{"compound": "Cs2KVBr6", "space_group": "Fm-3m", "system": "on the lattice of Cs2KVCl6", "method": "PBEsol+DMFT", "largest lasting moment of a d shell in the paramagnet [μB]": 2.042, "largest instantaneous moment of a d shell [μB]": 2.292}
{"compound": "Al5CoTaTi3", "space_group": "P4mm", "method": "EAM (force field)", "remark": "doubtful: it relaxed to a cell whose proportions differ from the given one's by over 8%", "volume [Å³/atom]": 16.7}
{"compound": "CeNI", "system": "two-dimensional structure", "method": "PBEsol+SOC", "calculated band gap [eV]": 0.99}
{"compound": "Rb6H4ClF", "space_group": "C2/m", "method": "PET-MAD-S 1.6 (machine-learned potential)", "volume [Å³/atom]": 27.5}